Simulation summary

When InTe3 in Im-3m is calculated with r2SCAN+rVV10, the V/N is 31 A^3/atom.